| Compound | Symmetry | Functional | Energy of formation [eV per atom] |
|---|---|---|---|
| NaHfGa₈ | No. 12 | PBEsol | -0.10 |